Computed values

* tetragonal Hf2TaNbC4 (No. 139), point defect V_Hf^{0}, 32-atom supercell: mBEEF density of states within about 0.4 eV of the Fermi level 0.263 states/eV per atom
* tetragonal Rh4Co (No. 87), point defect V_Co^{0}, 30-atom supercell: DFT-r2SCAN density of states within about 0.4 eV of the Fermi level 1.238 states/eV per atom, spin polarisation near the Fermi level -4.76 %, net spin moment of the cell 17.27 μB, largest spin moment on one atom 2.241 μB
* Lu3Pd4 (R-3), neutral Pd vacancy (site 2 of 3), 28-atom cell: DFT-r2SCAN density of states within about 0.4 eV of the Fermi level 0.465 states/eV per atom
* orthorhombic La4PdPt3P2As2O4 (No. 42): DFT-r2SCAN density of states within about 0.4 eV of the Fermi level 0.360 states/eV per atom
* tetragonal TiMoCu (No. 129): DFT-HSE06 density of states within about 0.4 eV of the Fermi level 0.398 states/eV per atom
* L12 Pt3Sn (Pm-3m), Be substituting for Sn, 1 in 8: r2SCAN+SOC density of states within about 0.4 eV of the Fermi level 0.385 states/eV per atom
* W6SeS3 (Amm2): OFR2 density of states within about 0.4 eV of the Fermi level 0.732 states/eV per atom
* orthorhombic Rh4CuAl3 (No. 47): DFT-r2SCAN density of states within about 0.4 eV of the Fermi level 0.387 states/eV per atom
* L10 AuCu (No. 123): DFT-HSE06 density of states within about 0.4 eV of the Fermi level 0.211 states/eV per atom
* orthorhombic NbCuSn (No. 62): DFT-r2SCAN density of states within about 0.4 eV of the Fermi level 0.285 states/eV per atom
* tetragonal MgGa3 (No. 139), point defect Li_Ga (site 1 of 2), 6.67% Li-doped: optB88-vdW density of states within about 0.4 eV of the Fermi level 0.352 states/eV per atom
* orthorhombic Ru3Co3Ge2Si4 (No. 38), point defect Co_Ru^{0} (next to 4 Co, 2 Ge, 2 Ru and 6 Si), 36-atom supercell: DFT-HSE06 density of states within about 0.4 eV of the Fermi level 0.204 states/eV per atom, spin polarisation near the Fermi level 28.44 %, net spin moment of the cell 11.13 μB, largest spin moment on one atom 1.437 μB
* MgCu2O3 (Pmmn), Na substituting for Cu, 25% Na: DFT-PBEsol density of states within about 0.4 eV of the Fermi level 0.325 states/eV per atom
* AuCu4 (C2/m), neutral Au vacancy, 30-atom cell: DFT-r2SCAN density of states within about 0.4 eV of the Fermi level 0.283 states/eV per atom
* L12 NbRu3, point defect Co_Ru, 16.7% Co-doped: M11-L density of states within about 0.4 eV of the Fermi level 1.048 states/eV per atom
* monoclinic MgCd2Sn2Se5 (No. 8), point defect V_Se^{0} (next to 3 Cd and 3 Mg), 30-atom supercell: r2SCAN+SOC density of states within about 0.4 eV of the Fermi level 0.041 states/eV per atom